First-principles data

elementary step CH2C(C)CCHCHC(C)CCHO* + * → CCHCHC(C)CCHO* + CH2CC* on Ru(0001)
functional: rev-vdW-DF2
remark: not checked against measurements
reaction energy for separately adsorbed reactants and products: -0.25 eV